DFT-r2SCAN run on TlIO3 [R3m] finished: hole self-trapping energy = 0.61 eV, depth of the self-trapped hole's level = 1.91 eV
DFT-HSE06 run on Mg3ZnBeTe5 [P1] finished: computed least direct gap = 3.19 eV
r²SCAN+U run on ZnB2O4 [I-4], without spin polarization finished: shear modulus = 111 GPa, Young's modulus = 282 GPa
r²SCAN+rVV10 run on CdTe3 [P-3m1], (01-12) surface (remark: perhaps lowered by a distortion) finished: surface energy = 0.08 J/m2